Computed values

## tetragonal TaNi6Sn (P4/mmm, no. 123)
DFT (r2SCAN) results
average partial charge on tantalum by Bader partitioning: 1.36 e
average partial charge on nickel by Bader partitioning: -0.31 e
average partial charge on tin by Bader partitioning: 0.50 e

## monoclinic La2CoCu (P21/m, no. 11)
DFT (r2SCAN) results
average partial charge on lanthanum by Bader partitioning: 1.07 e
average partial charge on cobalt by Bader partitioning: -1.12 e
average partial charge on copper by Bader partitioning: -1.03 e

## ZrRuAl2 (P4/mmm)
DFT (r2SCAN) results
average partial charge on zirconium by Bader partitioning: 0.78 e
average partial charge on ruthenium by Bader partitioning: -2.82 e
average partial charge on aluminum by Bader partitioning: 1.02 e

## triclinic C11H12Br2N2Pd (P-1, no. 2)
r2SCAN+rVV10 results
average partial charge on nitrogen by Bader partitioning: -1.31 e
average partial charge on hydrogen by Bader partitioning: 0.10 e
average partial charge on palladium by Bader partitioning: 0.52 e
average partial charge on carbon by Bader partitioning: 0.18 e
average partial charge on bromine by Bader partitioning: -0.52 e

## orthorhombic Sr2ZnP (Amm2, no. 38)
r2SCAN+rVV10 results
average partial charge on strontium by Bader partitioning: 1.32 e
average partial charge on zinc by Bader partitioning: -0.89 e
average partial charge on phosphorus by Bader partitioning: -1.75 e

## monoclinic NaCePu2Se4 (P2/m, no. 10)
r2SCAN+rVV10 results
average partial charge on sodium by Bader partitioning: 0.85 e
average partial charge on cerium by Bader partitioning: 1.65 e
average partial charge on plutonium by Bader partitioning: 1.49 e
average partial charge on selenium by Bader partitioning: -1.37 e

## K2LaYTe4 (P2/m)
r2SCAN+rVV10 results
average partial charge on potassium by Bader partitioning: 0.79 e
average partial charge on lanthanum by Bader partitioning: 1.75 e
average partial charge on yttrium by Bader partitioning: 1.89 e
average partial charge on tellurium by Bader partitioning: -1.31 e

## triclinic Er2(SeO3)3 (P-1, no. 2)
DFT (r2SCAN) results
average partial charge on erbium by Bader partitioning: 2.30 e
average partial charge on selenium by Bader partitioning: 2.09 e
average partial charge on oxygen by Bader partitioning: -1.21 e

## trigonal NaSnVCl6 (P-31c, no. 163)
r2SCAN+U+rVV10 results
average partial charge on sodium by Bader partitioning: 0.88 e
average partial charge on tin by Bader partitioning: 1.40 e
average partial charge on vanadium by Bader partitioning: 1.79 e
average partial charge on chlorine by Bader partitioning: -0.68 e

## Nb4GaGe (P4/mcc)
DFT (r2SCAN) results
average partial charge on niobium by Bader partitioning: 0.60 e
average partial charge on gallium by Bader partitioning: -1.12 e
average partial charge on germanium by Bader partitioning: -1.26 e

## cubic YMg2Al (F-43m, no. 216)
DFT (r2SCAN) results
average partial charge on yttrium by Bader partitioning: 1.07 e
average partial charge on magnesium by Bader partitioning: 0.85 e
average partial charge on aluminum by Bader partitioning: -2.78 e

## Mn6C2N (P-31m)
DFT (r2SCAN) results
average partial charge on manganese by Bader partitioning: 0.74 e
average partial charge on carbon by Bader partitioning: -1.43 e
average partial charge on nitrogen by Bader partitioning: -1.59 e

## hexagonal Rh7B3 (P63mc, no. 186)
DFT (r2SCAN) results
average partial charge on rhodium by Bader partitioning: -0.07 e
average partial charge on boron by Bader partitioning: 0.17 e

## tetragonal BaMg6Al2 (P4/mmm, no. 123)
DFT (r2SCAN) results
average partial charge on barium by Bader partitioning: 1.14 e
average partial charge on magnesium by Bader partitioning: 0.56 e
average partial charge on aluminum by Bader partitioning: -2.25 e

## Ba6As2PCl3 (C2/m)
r2SCAN+rVV10 results
average partial charge on barium by Bader partitioning: 1.37 e
average partial charge on arsenic by Bader partitioning: -1.86 e
average partial charge on phosphorus by Bader partitioning: -1.89 e
average partial charge on chlorine by Bader partitioning: -0.88 e

## monoclinic ZrTi2NiPd3As4 (Pm, no. 6)
DFT (r2SCAN) results
average partial charge on zirconium by Bader partitioning: 1.69 e
average partial charge on titanium by Bader partitioning: 1.46 e
average partial charge on nickel by Bader partitioning: -0.09 e
average partial charge on palladium by Bader partitioning: -0.49 e
average partial charge on arsenic by Bader partitioning: -0.76 e

## tetragonal BaPt2Sn2 (P4/nmm, no. 129)
DFT (r2SCAN) results
average partial charge on barium by Bader partitioning: 1.31 e
average partial charge on platinum by Bader partitioning: -1.18 e
average partial charge on tin by Bader partitioning: 0.53 e

## hexagonal Ba3InRh2O9 (P63/mmc, no. 194)
DFT (r2SCAN) results
average partial charge on barium by Bader partitioning: 1.62 e
average partial charge on indium by Bader partitioning: 2.03 e
average partial charge on rhodium by Bader partitioning: 1.68 e
average partial charge on oxygen by Bader partitioning: -1.14 e

## rhombohedral Cu2FeTi3S8 (R-3m, no. 166)
DFT (r2SCAN) results
average partial charge on copper by Bader partitioning: 0.62 e
average partial charge on iron by Bader partitioning: 1.25 e
average partial charge on titanium by Bader partitioning: 1.83 e
average partial charge on sulfur by Bader partitioning: -1.00 e

## triclinic MnTaO4 (P-1, no. 2)
r2SCAN+U results
average partial charge on manganese by Bader partitioning: 1.90 e
average partial charge on tantalum by Bader partitioning: 3.02 e
average partial charge on oxygen by Bader partitioning: -1.23 e

## rhombohedral K4U3ZrS8 (R-3m, no. 166)
r2SCAN+rVV10 results
average partial charge on potassium by Bader partitioning: 0.79 e
average partial charge on uranium by Bader partitioning: 1.90 e
average partial charge on zirconium by Bader partitioning: 1.95 e
average partial charge on sulfur by Bader partitioning: -1.35 e

## orthorhombic ScZrNi (Pnma, no. 62)
DFT (r2SCAN) results
average partial charge on scandium by Bader partitioning: 1.39 e
average partial charge on zirconium by Bader partitioning: 1.04 e
average partial charge on nickel by Bader partitioning: -2.43 e

## tetragonal BaNi2Al2 (P4/nmm, no. 129)
DFT (r2SCAN) results
average partial charge on barium by Bader partitioning: 1.18 e
average partial charge on nickel by Bader partitioning: -1.77 e
average partial charge on aluminum by Bader partitioning: 1.18 e

## trigonal CeCuGeH (P-3m1, no. 164)
DFT (r2SCAN) results
average partial charge on cerium by Bader partitioning: 1.60 e
average partial charge on copper by Bader partitioning: -0.29 e
average partial charge on germanium by Bader partitioning: -0.83 e
average partial charge on hydrogen by Bader partitioning: -0.48 e

## NaCaRhCl6 (P-31c)
r2SCAN+rVV10 results
average partial charge on sodium by Bader partitioning: 0.89 e
average partial charge on calcium by Bader partitioning: 1.60 e
average partial charge on rhodium by Bader partitioning: 1.04 e
average partial charge on chlorine by Bader partitioning: -0.59 e

## Y2NbRu2 (Immm)
DFT (r2SCAN) results
average partial charge on yttrium by Bader partitioning: 1.57 e
average partial charge on niobium by Bader partitioning: 0.31 e
average partial charge on ruthenium by Bader partitioning: -1.72 e

## C12H9N2O5PV (P21/m)
r2SCAN+rVV10 results
average partial charge on nitrogen by Bader partitioning: -1.33 e
average partial charge on hydrogen by Bader partitioning: 0.16 e
average partial charge on vanadium by Bader partitioning: 2.16 e
average partial charge on carbon by Bader partitioning: 0.17 e
average partial charge on phosphorus by Bader partitioning: 3.88 e
average partial charge on oxygen by Bader partitioning: -1.37 e

## tetragonal Mg2AgGa2 (P4/mbm, no. 127)
DFT (r2SCAN) results
average partial charge on magnesium by Bader partitioning: 1.55 e
average partial charge on silver by Bader partitioning: -0.83 e
average partial charge on gallium by Bader partitioning: -1.14 e

## orthorhombic Y3Ni4 (Immm, no. 71)
DFT (r2SCAN) results
average partial charge on yttrium by Bader partitioning: 1.57 e
average partial charge on nickel by Bader partitioning: -1.18 e

## rhombohedral ordered BaTe0.5Se0.5 (R3m, no. 160)
r2SCAN+rVV10 results
average partial charge on barium by Bader partitioning: 1.41 e
average partial charge on tellurium by Bader partitioning: -1.39 e
average partial charge on selenium by Bader partitioning: -1.44 e

## ZrNbW4 (F-43m)
DFT (r2SCAN) results
average partial charge on zirconium by Bader partitioning: 1.60 e
average partial charge on niobium by Bader partitioning: 1.00 e
average partial charge on tungsten by Bader partitioning: -0.65 e

## orthorhombic C7H5F2NO2 (P212121, no. 19)
r2SCAN+rVV10 results
average partial charge on carbon by Bader partitioning: 0.38 e
average partial charge on hydrogen by Bader partitioning: 0.30 e
average partial charge on oxygen by Bader partitioning: -1.01 e
average partial charge on nitrogen by Bader partitioning: -0.75 e
average partial charge on fluorine by Bader partitioning: -0.69 e